Calculated properties

r2SCAN meta-GGA predicts that the (001) surface of TiVCo2SnBi in P-4m2 (no spin) (remark: may be polar) has a surface energy of 1.90 J/m2.